Computed values

Interstitial H in HfO2 (space group Pca21) (charge 0, spin 1/2, about C1 symmetry, nucleus: O with 4 Hf at 2.11 to 2.27 Å, 2.62 Å from the atom with the most spin) was studied in r2SCAN on HSE06 geometries (remark: this charge is never the stable one; the electron may be partly the host's own; the sign means little, as η is near 1), where its quadrupole coupling eQVzz/h of ¹⁷O equals -1.18 MHz.